Calculated properties

formula; space group; case; theory; remark; average DOS within approximately ±0.2 eV of the Fermi level [states/eV per atom]; spin polarisation near the Fermi level [%]
Mn2NiAl3; #123; (110) surface, 3.9 Å thick layer; HSE06 hybrid DFT; doubtful; 0.328; -9.49